Computed values

With rVV10, we obtain for a sheet of BiSb2Te4 [R-3m] (1 layer) (remark: doubtful: differences from other cells or methods may come from unequal k-meshes, smearings or other settings) a cleaving energy of 0.49 J/m2.
Calculations on an ultrathin sheet of Pd₂Te₂SeS [No. 156] (layer count 1) with r²SCAN+D3(BJ) yield a cleaving energy of 0.93 J/m2.